Simulation summary

## tetragonal LiCaBi₂I (P4/nmm)
r²SCAN+rVV10, for the best-conducting or the mean polarisation results
lowest plasmon energy (best-conducting or mean polarization): 14.44 eV

## rhombohedral Rb₃Co₂H₉ (R3m)
DFT-r2SCAN results
magnetic moment per atom: 0.00 μB/atom

## orthorhombic AgHgAlSe₃ (C222₁)
r²SCAN+D4 results
minimum splitting between the top two valence bands near the VBM: 0.00 eV
lowest hole effective mass in any crystal direction: 1.36 m_e
hole effective mass in the heaviest direction: 2.67 m_e
energy separation to the next band at the valence band maximum: 0.12 eV

## Na3Al2As3 (Pmmn)
DFT-HSE06 results
calculated direct gap Eg^dir: 1.03 eV

## orthorhombic BiOF (Pnma)
r²SCAN+rVV10 results
formation energy: -1.95 eV per atom

## rhombohedral Y₂PBr₂ (R-3m)
r²SCAN+rVV10, for the best-conducting or the mean polarisation results
threshold energy for interband transitions to give ε″ = 1 (most conductive or averaged polarisation): 2.35 eV
lowest plasmon energy (best-conducting or mean polarization): 1.71 eV

## cubic Ag₃NbS₄ (P-43m), temperature: 600, bands: hse06, doping: 21
r²SCAN's bands fitted to HSE06's (with spin-orbit coupling) results
HSE06+SOC band gap of the bands used (negative for band overlap): 2.53 eV

## hexagonal CaTaN₂ (P6₃/mmc)
DFT-r2SCAN results
calculated density: 8.61 g/cm3
energy relative to the most stable decomposition products: 29 meV atom⁻¹
cohesive energy per atom: 6.32 eV per atom
D(EF): 0.32 per eV per atom

## orthorhombic CaZn₂O₃ (Pmn2₁)
DFT-r2SCAN results
hole effective mass in the heaviest direction: 4.889 m_e
energy separation to the next band at the valence band maximum: 0.05 eV

## rock-salt TaC
isotropic Eliashberg theory in r²SCAN results
isotropic Eliashberg Tc: 11.4 K
observed: superconducting temperature 10 K (face-centred cubic)

## cubic V₄WRu₃ (Im-3m)
r²SCAN+rVV10 results
calculated density: 10.61 g/cm3
cohesive energy per atom: 6.31 eV per atom
D(EF): 0.93 per eV per atom

## hexagonal Y₅GaAl₂Si₇ (P-6m2)
isotropic Eliashberg theory in r²SCAN results
isotropic Eliashberg Tc: 4.6 K

## orthorhombic SrGaSbSe₄ (Ama2)
r²SCAN+rVV10 results
calculated direct gap Eg^dir: 1.35 eV

## tetragonal Yb₄Sb₂S (I-42d)
DFT-r2SCAN results
calculated density: 8.56 g/cm3
energy relative to the most stable decomposition products: 111 meV atom⁻¹
cohesive energy per atom: 3.75 eV per atom

## Li3BN2 (P42/mnm)
DFT-r2SCAN results
ion-clamped dielectric constant (r²SCAN): 3.65

## rhombohedral TiMoH₄ (R-3m)
DFT-PBEsol results
phonon contribution to the resistivity at T = 300 K along the best-conducting axis: 18.52 μΩ-cm
maximum-to-minimum directional resistivity ratio: 2.16
phonon contribution to the electrical resistivity at 77 K (Ziman formula): 2.77 μΩ-cm
relative temperature coefficient of the electron-phonon resistivity, d(ln ρ)/dT, at 300 K: 0.38 % per K
τ_Drude(300 K): 10.0 fs
DFT-PBEsol intraband plasma frequency: 4.65 eV

## double perovskite LiLa₂SbO₆
DD-r²SCANH with spin-orbit coupling results
bandgap difference (lowest direct − fundamental, DD-r2SCANH): 0.26 eV

## rhombohedral LaAlO₃ (R-3c)
r²SCAN, averaged at 300 K results
average effective mass of holes: 1.80 m_e

## trigonal LiNi₂Ge₂ (P-3m1)
phonons alone in r²SCAN, at 300 K results
r2SCAN electron mean free path at 300 K: 13.9 nm

## IrAsSe (Pmn21)
r²SCAN with spin-orbit coupling results
electronic band gap Eg at the r²SCAN+SOC level: 0.62 eV

## trigonal PoSe₂ (P-3m1)
r²SCAN+rVV10 results
cell volume per atom: 29.2 A^3/atom

## tetragonal Li₂NiGe₂ (I4₁/amd)
DFT-r2SCAN results
calculated density: 5.08 g/cm3
energy relative to the most stable decomposition products: 20 meV atom⁻¹
cohesive energy per atom: 3.44 eV per atom
D(EF): 0.37 per eV per atom

## tetragonal KNbCl₆ (I-4)
r²SCAN+rVV10 results
cell volume per atom: 28.6 A^3/atom

## monoclinic CsBrClF (Cm)
r²SCAN+rVV10 results
modulus of elasticity in shear: 4.5 GPa
tensile modulus: 12.3 GPa